First-principles data

Q: What does rVV10 give for C5H7N11O6 (P-1) (at 3 GPa)?
A: The calculated E_gap is 1.51 eV.

Task: estimate the HSE06 result for Mo2Ti2V (No. 166).
Answer: calculated E_gap 0.00 eV

Q: What does RS-DDH give for C5H6N4S (No. 4)?
A: The calculated E_gap is 3.09 eV.

Q: What does DD-r²SCANH give for B3BaLiN6Sr3 (No. 166)?
A: The calculated E_gap is 4.23 eV.